Formula & Symmetry & Case & Theory & Remark & Result \\
\hline
MgLa4Zn & P4/mmm & - & r²SCAN+SOC & - & density of states within about 0.4 eV of the Fermi level 1.151 states/eV per atom \\
TiCrIr6 & P-6m2 & - & r2SCAN & - & lattice constant a 5.434 Å; lattice constant c 4.342 Å \\
Hg2 Mg7 Se2 Te8 Zn1 & Cm & - & PET-OMat-S (machine-learned potential) & - & shear modulus (Hill average) 13.34 GPa; Young's modulus (Hill average) 35.62 GPa; highest zone-centre vibration of the computed cell 282.8 cm⁻¹; energy of mixing from HgZn4SeTe4 and HgMg4SeTe4 in the R3m structure 0.519 meV/atom; Poisson's ratio (Hill average) 0.335; longitudinal speed of sound in a polycrystal 3.428 km/s \\
LaPtPdIn & R3m & (11-20) surface, 6.9 Å film & r²SCAN+SOC & - & work function 3.49 eV \\
Ga1 P1 Se4 & P-42c & - & r²SCAN+D3(BJ) & - & calculated widest gap near the Fermi level 1.706 eV; calculated gap between filled and empty levels 1.706 eV \\
Gd1 Na1 Se2 & R-3m & - & MACE-MPA-0 (machine-learned potential) & - & volume 26.7 Å³ per atom \\
rutile molybdenum(IV) oxide & - & (1 1 0) surface, 10.4 Å thin film & r2SCAN & - & surface energy 1.69 J/m² \\
sulvanite-type copper tantalum telluride & - & Bi$_{\mathrm{Te}}$, on 1 of 16 sublattice sites & N12 & doubtful: it includes the strain energy of another functional's geometry & substitution energy 1.89 eV \\
Ir3 V1 & Pm-3m & Au$_{\mathrm{Ir}}$, on 1 of 24 sublattice sites & r2SCAN & - & density of states within about 0.4 eV of the Fermi level 0.660 states/eV per atom \\
Li3LuBr6 & C2 & neutral Li vacancy (site 3 of 3), 30-atom cell, from the pure elements & mBEEF & doubtful: it includes the strain energy of another functional's geometry & formation energy 4.46 eV \\
BaCaFe2O6 & P4/mmm & Cd substituting for Ca, 1 in 4 & LDA+U & - & density of states within about 0.4 eV of the Fermi level 0.361 states/eV per atom; spin polarisation near the Fermi level 21.14 %; net spin moment of the cell 33.41 μB; largest spin moment on one atom 3.847 μB \\
Hf3SiC & Cmcm & (110) surface, 6.5 Å film & HSE06 & - & density of states within about 0.2 eV of the Fermi level 0.325 states/eV per atom \\
cubic rhenium(VI) oxide & - & P$_{\mathrm{O}}$, on 1 of 24 sublattice sites & SOGGA & - & density of states within about 0.4 eV of the Fermi level 0.281 states/eV per atom \\
ScTaO4 & P21 & N substituting for O (site 4 of 4), 6.25% N & r2SCAN & - & calculated widest gap near the Fermi level 2.006 eV; calculated gap between filled and empty levels 1.527 eV \\
As1 B1 In1 P1 & Pmm2 & neutral P$_{\mathrm{B}}$, 32-atom simulation cell, with respect to the elemental phases & OFR2 & doubtful: it includes the strain energy of another functional's geometry & formation energy 0.48 eV \\
In1 N4 Sc3 & I4/mmm & C$_{\mathrm{N}}$ (next to 2 In and 4 Sc), 12.5% C doping & HSE06 & doubtful & net spin moment of the cell 0.223 μB; largest spin moment on one atom 0.065 μB \\
Al16 Co7 Ti6 & Fm-3m & Mn$_{\mathrm{Co}}$ (site 1 of 2), on 1 of 7 sublattice sites & PBEsol & - & density of states within about 0.4 eV of the Fermi level 0.824 states/eV per atom; spin polarisation near the Fermi level -8.38 %; net spin moment of the cell 2.732 μB; largest spin moment on one atom 1.153 μB \\
Hf1 Ni1 Pd1 Sn1 & F-43m & - & PBEsol+DMFT & - & largest lasting moment of a d shell in the paramagnet 0.052 μB; largest instantaneous moment of a d shell 0.965 μB; mass enhancement of the quasiparticles 1.140 \\
Cd1 Se1 Te1 Zn1 & Cm & - & HSE06 & - & calculated band gap 0.84 eV \\
YInGaN3 & - & (100) film, about 11 Å thick (on the ordered crystal's own axes) & r2SCAN & - & ionization potential 5.87 eV \\
Ag1 Pd5 Sn3 & P6$_{3}$/mcm & neutral V$_{\mathrm{Sn}}$, supercell of 36 atoms & r²SCAN+SOC & - & density of states within about 0.4 eV of the Fermi level 0.405 states/eV per atom \\
Ni2 Pd13 & P-1 & - & v2-sregTM & - & density of states within about 0.4 eV of the Fermi level 1.321 states/eV per atom; spin polarisation near the Fermi level -33.42 %; largest spin moment on one atom 1.112 μB \\
In2 Mg1 Rh1 & Cmcm & (0 0 1) surface, 16.8 Å thin film & MS-PBEl & doubtful: it includes the strain energy of another functional's geometry & surface energy 1.01 J/m² \\
Be1 Te2 Zn1 & I-42d & (1 1 0) surface, 8.3 Å thin film & PBEsol & - & calculated smallest direct gap 2.179 eV \\